Calculated properties

## α-cristobalite SiO₂(101) with a single-silanol density of 4.9 nm⁻², band of the Si-O stretch of OH bonded to Si (mixed with the motion of the slab's own bonds; the lower in wavenumber of 2 such; one mode per cell) at the reacting site after the step O-SiMe3* + HfCl4 → O-HfCl3* + SiMe3Cl (earlier: SiMe3(NMe2) binds at O-H and loses NMe2 as HNMe2), in-plane cell area of 1.6 nm²
r²SCAN+rVV10 results
remark: the product may have lower forms
average length of the bonds undergoing the stretching vibration: 1.634 Å
Cartesian harmonic force constant k coupling the two atoms along their bond: 25.3 eV/Å²
band composition (share of the assigned motion): 72 %